We ran DFT (r2SCAN) on interstitially incorporated P in amorphous W₂C (relaxed from the largest voids, mean over sites) (remark: not checked against measurements; a learned potential made the glass; an estimate, as the glass settled further at some sites; the glass settled further at some sites) and found that its solution energy relative to bulk P is 0.13 eV.